DFT results

Formula & Case & Theory & Remark & Result \\
\hline
nitrogen on the oxygen site near the interface of SiO2 on polar-face GaN & SiO2/GaN interface #2 (N-polar, (000-1)), 2.6 Å on the amorphous SiO2 side, bonded to 2 Si & hybrid DFT (HSE06) & one site in one model; includes a wider rearrangement of the stack; not converged with the cell's size; this method missed its lab check & Et − Ev (+2/+1), a-SiO2 1.76 eV; thermodynamic transition level (+2/+1), energy below the conduction band minimum of amorphous SiO2 5.71 eV \\
an O vacancy near the interface of SiO2 on Si0.75Ge0.25(001) strained to Si & 0.4 Å into the amorphous SiO2 from interface 1, at a site bonded to 2 Si & hybrid DFT (HSE06) & one site in one model; one charge is only metastable; this method missed its lab check & Et − Ev (+2/0), a-SiO2 2.38 eV; thermodynamic transition level (+2/0), energy below the conduction band minimum of amorphous SiO2 5.10 eV; ε(+1/0) − E_VBM, Si0.75Ge0.25 -2.76 eV; (+1/0) charge transition level below the CBM of Si0.75Ge0.25 3.68 eV; Et − Ev (+1/0), a-SiO2 1.01 eV; thermodynamic transition level (+1/0), energy below the conduction band minimum of amorphous SiO2 6.46 eV \\